First-principles data

formula  case  method  remark  W Bader charge (ground state) [e]  Bader charge of W with the core hole (hole charge included) [e]
pristine tungsten (110) substrate  surface W atom (bonded to H and 10 W, and to S of the adsorbate; 0.1 Å above the adsorbate-free surface's top heavy atom) beside the adsorbed product of the step EtSH → SEt* + H* (EtSH dissociates at a bond to H), coverage 0.88 per nm²  r2SCAN on r2SCAN+rVV10 geometries  the product may have lower forms  0.29  -0.27